Tl-1212 TlSr2YCu2O7 was studied in r²SCAN, where its net moment equals 0.00 μB per atom.